First-principles data

The reaction O-H* + HfI4 → O-HfI3* + HI at a full inhibitor layer of trimethoxy(propyl)silane (bound by Si(nPr)(OMe)3 + H* → SiC5H13O2* + CH4O; 2.5 per nm²) on a-HfO2 with a surface OH coverage of 6.7 per nm² (slab cell with a surface area of 1.19 nm²) was studied in r2SCAN+rVV10 (remark: an unconfirmed saddle; one patch of a glass that a learned potential made), where its Bader charge of the reacting O atom at the transition state equals -1.24 e, its Bader charge of the reacting H atom at the transition state equals 0.22 e, its Bader charge of the reacting Hf atom at the transition state equals 2.40 e and its Bader charge of the reacting I atom at the transition state equals -0.28 e.